Computed values

KThPt₂ [Pmmn] was studied in r2SCAN meta-GGA, where its density equals 10.19 g/cm³, its cohesion energy equals 5.37 eV per atom and its N(E_F) equals 0.387 per eV per atom. ZrNF (zirconium nitride fluoride) [Pmmn] was studied in r2SCAN meta-GGA, where its density equals 5.28 g/cm³, its energy above the lowest-energy combination of other phases equals 88 meV per atom and its cohesion energy equals 6.52 eV per atom. KLa₃Sb₂ [P4/nmm] was studied in DFT (PBE), where its density equals 5.35 g/cm³, its energy above the lowest-energy combination of other phases equals 138 meV per atom, its cohesion energy equals 3.91 eV per atom and its N(E_F) equals 0.90 per eV per atom. LiBeSi [P6₃/mmc] was studied in DFT (PBE), where its density equals 1.94 g/cm³, its energy above the lowest-energy combination of other phases equals 120 meV per atom, its cohesion energy equals 3.31 eV per atom and its N(E_F) equals 0.22 per eV per atom. Na₃WO₄Cl [P2₁] was studied in r2SCAN meta-GGA, where its density equals 3.81 g/cm³ and its cohesion energy equals 4.89 eV per atom. Within r2SCAN meta-GGA, ZrPd [Cmcm] is found to have a density of 8.63 g/cm³, an energy above the lowest-energy combination of other phases of -20 meV per atom, a cohesion energy of 5.58 eV per atom and a N(E_F) of 0.51 per eV per atom. Li₂SiS₃ [Cmc2₁] was studied in r2SCAN meta-GGA, where its density equals 1.95 g/cm³, its energy above the lowest-energy combination of other phases equals -10 meV per atom and its cohesion energy equals 3.99 eV per atom. Experimentally, it has a density of 1.97 g/cm³ (equilibrium orthorhombic, calculated from lattice parameters). Within r2SCAN meta-GGA, LiSrPd [Immm] is found to have a density of 4.46 g/cm³, a cohesion energy of 2.83 eV per atom and a N(E_F) of 0.39 per eV per atom. Within DFT (PBE), Cu₃ZnTe₄ [P3̄m1] is found to have a density of 5.75 g/cm³, an energy above the lowest-energy combination of other phases of 55 meV per atom, a cohesion energy of 2.78 eV per atom and a N(E_F) of 0.51 per eV per atom. Within optB86b-vdW, Cd₂GeI₆ [R3̄m] is found to have a density of 5.46 g/cm³ and an energy above the lowest-energy combination of other phases of 0 meV per atom. Ba3As2 [Cmcm] was studied in r2SCAN+rVV10, where its density equals 4.72 g/cm³, its energy above the lowest-energy combination of other phases equals 397 meV per atom and its cohesion energy equals 3.52 eV per atom. As measured, Ba3As2 (phase not stated) has a density of 4.1 g/cm³ (288 K). Within r2SCAN meta-GGA, Ga₅Te₈ [P4̄2m] is found to have a density of 5.29 g/cm³, an energy above the lowest-energy combination of other phases of 34 meV per atom, a cohesion energy of 2.84 eV per atom and a N(E_F) of 0.33 per eV per atom.